First-principles data

When Ge substituting for Si (10-fold site) in Ti5Si3 [I4/mcm] (1 in 12) is calculated with HSE12s, the density of states within about 0.4 eV of the Fermi level is 0.799 states/eV per atom. When a neutral Si vacancy (VSi) (site 2 of 6) in CSi₅ [P4̄m2] (C-rich limit, 48-atom supercell) is calculated with DFT-LDA (remark: doubtful: it includes the strain energy of another functional's geometry), the defect formation energy is 2.7 eV. When CTi₃ [Immm] is calculated with MS0, the calculated band gap is 0.0 eV. When substitutional Ag (AgBi) in Bi-I (site fraction 1/32) is calculated with AM05, the density of states within about 0.4 eV of the Fermi level is 0.318 states/eV per atom. We ran r²SCAN+SOC on a neutral Ir vacancy (Vac_Ir) in Ir₂VW [P4/mmm] (32-atom supercell) and found that its density of states within about 0.4 eV of the Fermi level is 0.748 states/eV per atom. We ran DFT (PBEsol) on GeIr (110) [Pnma] (4.5-Å-thick slab) and found that its surface energy is 1.9 J/m². We ran EAM (force field) on Mo₉W (101) [P4/mmm] (9.2-Å-thick slab) and found that its surface energy is 2.6 J/m². When the (010) surface of NiV2O6 [Amm2] (8.0 Å film) is calculated with r2SCAN meta-GGA, the net moment is 0.2 μB per atom.